First-principles data

- (100) bismuth triselenide surface in P2₁/m, No. 11, 14.4 Å film: HSE06 calculated smallest direct gap 1.729 eV [expt.: bulk Bi2Se3 (tetradymite, R-3m): band gap 0.27 eV (298 K)]
- eulytite-type BGO, substitutional Se on the Bi site (Se_Bi), 1 in 8: PBEsol substitution energy 4.35 eV
- Sc₄BiS₂ in P2₁/m, No. 11, neutral missing Sc atom (v_Sc) (4-fold site), 28-atom cell: r²SCAN density of states within about 0.4 eV of the Fermi level 0.559 states/eV per atom
- RhCo₃ in R3̄m, No. 166: WC density of states within about 0.4 eV of the Fermi level 1.274 states/eV per atom, spin polarisation near the Fermi level -38.06 %, largest spin moment on one atom 1.779 μB